Computed values

We ran ωB97M-V//ωB97X-D3(BJ) on gaseous YMe3 (name: trimethylyttrium) and found that its energy of the optimised cation relative to the vertically ionised molecule is -0.75 eV and its ΔE for anion relaxation from the neutral equilibrium structure is -0.10 eV.
We ran ωB97M-V//ωB97X-D3(BJ) on gaseous W(CO)3(PH3) (name: tricarbonyl(phosphine)tungsten) and found that its energy of the optimised cation relative to the vertically ionised molecule is -0.29 eV and its ΔE for anion relaxation from the neutral equilibrium structure is -0.09 eV.
When gaseous NH3 (name: ammonia) is calculated with ωB97M-V//ωB97X-D3(BJ), the energy of the optimised cation relative to the vertically ionised molecule is -0.71 eV.
When gaseous GeMe2(OMe) (name: methoxodimethylgermanium) is calculated with ωB97M-V//ωB97X-D3(BJ), the energy of the optimised cation relative to the vertically ionised molecule is -1.17 eV and the ΔE for anion relaxation from the neutral equilibrium structure is -0.70 eV.
We ran ωB97M-V//ωB97X-D3(BJ) on gaseous GeH3(SiH3) (name: (silyl)germane) and found that its energy of the optimised cation relative to the vertically ionised molecule is -0.98 eV.
We ran ωB97M-V//ωB97X-D3(BJ) on gaseous HfBr(NMe2)2 (name: bromobis(dimethylamido)hafnium) and found that its energy of the optimised cation relative to the vertically ionised molecule is -0.20 eV and its ΔE for anion relaxation from the neutral equilibrium structure is -0.09 eV.
We ran ωB97M-V//ωB97X-D3(BJ) on gaseous Mo(PhEt)(CO)3 (name: tricarbonyl(ethylbenzene)molybdenum) and found that its energy of the optimised cation relative to the vertically ionised molecule is -0.39 eV.
We ran ωB97M-V//ωB97X-D3(BJ) on gaseous Ni(acac) (name: (acetylacetonato)nickel) and found that its energy of the optimised cation relative to the vertically ionised molecule is -0.13 eV and its ΔE for anion relaxation from the neutral equilibrium structure is -0.17 eV.
When gaseous Se(NH2) (name: amidoselenium) is calculated with ωB97M-V//ωB97X-D3(BJ) (remark: spin-contaminated), the energy of the optimised cation relative to the vertically ionised molecule is -0.13 eV.
When gaseous HF (name: hydrogen fluoride) is calculated with ωB97M-V//ωB97X-D3(BJ), the energy of the optimised cation relative to the vertically ionised molecule is -0.17 eV.
When gaseous B(O)H (name: hydridooxoboron) is calculated with ωB97M-V//ωB97X-D3(BJ), the energy of the optimised cation relative to the vertically ionised molecule is -0.35 eV.
We ran ωB97M-V//ωB97X-D3(BJ) on gaseous LaBr2 (name: lanthanum dibromide) and found that its energy of the optimised cation relative to the vertically ionised molecule is -0.07 eV and its ΔE for anion relaxation from the neutral equilibrium structure is -0.14 eV.